Calculated properties

r2SCAN+rVV10 gives tetragonal (P42/nmc) HfO2 with Y on 6.25% of the cation sites and compensating vacancies on 1.56% of the O sites, with the dopants filling adjacent cation planes in turn, normal to the polar phase's b axis (stress-free, Hf30Y2O63 cell) (remark: the tetragonal cell is distorted, and is tetragonal only on average) a mean bond length around Hf of 2.132 Å.